Computed values

1. Zn4TeSe3 (space group I-42m): MPB, on r2SCAN+rVV10 with the gap of HSE06 shortest wavelength at which a waveguide's dispersion is anomalous 784 nm